r²SCAN ΔSCF on r²SCAN+rVV10 geometries gives a surface Mo atom (bonded to O and 10 Mo, and to Cl of the adsorbate; 1.1 Å below the adsorbate-free surface's top heavy atom; one of 2 alike) beside reacted AlCl3 (split into AlCl2 (on O) and Cl (on Mo)) on Mo(110), with half a layer of O in threefold hollows (2×1) (coverage 0.89 per nm²) (remark: its lab check passed, but had no case like this; other products may be lower) a Mo 3d5/2 core-level binding energy (CLBE, Fermi-level reference, aligned to one measured peak) of 228.12 eV, a Mo 3d5/2 binding energy shift relative to the substrate peak of 0.23 eV, an initial-state contribution to the Mo 3d5/2 core-level shift relative to the substrate peak of 0.38 eV and a ΔBE_final(Mo 3d5/2) vs. substrate peak of -0.15 eV. BEEF-vdW on rev-vdW-DF2 geometries gives an ordered monolayer of the alkene C14H25F3 (Si-H* + R-CH=CH2 → Si-CH2CH2R*, R = 12,12,12-trifluorododecyl) on Si(100)-(2×1), with one H on each dimer atom (3.38 molecules per nm², 2 per cell) (remark: this kind of calculation missed its lab check; such changes were mostly too negative) a change in work function after coating, taken as the vacuum-level step with band bending neglected of 0.51 eV. r2SCAN predicts that a Zn atom (bonded to 4 O; 3.27 Å from the defect) at an O vacancy (charge +2; the missing O was bonded to 1 In and 3 Zn; nearest metals Zn at 2.2 Å, In at 2.2 Å, Zn at 2.4 Å, Zn at 2.5 Å and Zn at 3.3 Å) in InGaZnO₄ in the amorphous state (remark: not checked against measurements; a learned potential made the glass; without the cell's charged background, about 0.2 eV higher per unit of positive charge; with the core hole its sign may differ) has a Zn 1s binding energy shift in the initial-state approximation, relative to the Zn mean in the pristine film of -0.08 eV and a defect-induced initial-state shift in the Zn 1s binding energy of the same atom of 0.13 eV. ωB97M-V//ωB97X-D3(BJ) gives the gas-phase dissociative ionization e⁻ + ZnMeEt → ZnMe + C2H5⁺ + 2 e⁻ (remark: not checked against measurements) a minimum energy thermochemically required for the reaction at 0 K of 10.88 eV.